PET-OMat-S (machine-learned potential) predicts that Zr4CrN5 in R-3m, #166 (remark: without LO-TO splitting) has a top zone-centre optical mode of 522 cm-1.
SevenNet-l3i5 (machine-learned potential) predicts that Sc5Hf3C8 in R-3m, #166 (remark: without LO-TO splitting) has a top zone-centre optical mode of 684 cm-1.
rVV10 predicts that TiNb3S4Se4 in P3m1 (remark: without LO-TO splitting) has a top zone-centre optical mode of 354 cm-1.
rVV10 gives Ga5B3N7Sb in P3m1, #156 (remark: without LO-TO splitting) a top zone-centre optical mode of 1149 cm-1.
SevenNet-l3i5 (machine-learned potential) gives SrAuGa in Pnma (remark: without LO-TO splitting) a top zone-centre optical mode of 121 cm-1.
PET-OMat-S (machine-learned potential) predicts that Hf5TiRh4 in P4/mmm, #123 (remark: without LO-TO splitting) has a top zone-centre optical mode of 228 cm-1.
HSE06 hybrid DFT predicts that NbW4Mo in C2/m, #12 (remark: without LO-TO splitting) has a top zone-centre optical mode of 278 cm-1.
r²SCAN+rVV10 gives 2H-CdI2 in P-3m1 (remark: without LO-TO splitting) a top zone-centre optical mode of 135 cm-1.
r²SCAN+D3(BJ) predicts that C4H6O2Se2 in P-1 (remark: without LO-TO splitting) has a top zone-centre optical mode of 3155 cm-1.
PET-OMAD-S (machine-learned potential) gives VMo2NbSe8 in P2/m (remark: without LO-TO splitting) a top zone-centre optical mode of 326 cm-1.
MACE-MPA-0 (machine-learned potential) predicts that Ni6CuCo in P4/mmm (remark: without LO-TO splitting) has a top zone-centre optical mode of 266 cm-1.
DFT (PBEsol) gives Ti2V3Mo in R-3m, #166 (remark: without LO-TO splitting) a top zone-centre optical mode of 378 cm-1.
EAM (force field) predicts that FeNi3Pt4 in I4/mmm (remark: without LO-TO splitting) has a top zone-centre optical mode of 243 cm-1.
DFT (PBEsol) predicts that RuNi2Pt2Pd in P4/mmm, #123 (remark: without LO-TO splitting) has a top zone-centre optical mode of 249 cm-1.
PET-OMat-S (machine-learned potential) gives V5InC2 in Immm, #71 (remark: without LO-TO splitting) a top zone-centre optical mode of 631 cm-1.
DFT (PBEsol) gives tetrataenite (NiFe) (+2.25% strain along the [110] axis, no transverse cell relaxation) (remark: without LO-TO splitting) a top zone-centre optical mode of 291 cm-1.